Computed values

r2SCAN+rVV10 predicts that monolayer SnSe2 on a polar monolayer of α-In2Se3-type In2S3 (1×1 on 1×1 cells, the polar layer strained to fit) (remark: not checked against measurements) has a biaxial strain of the α-In2Se3-type In2S3 layer of -1.34 %, a magnitude of the electrostatic potential step across a lone α-In2Se3-type In2S3 layer on this lattice of 1.663 V and an ε_biax(SnSe2 layer) of 0.00 %.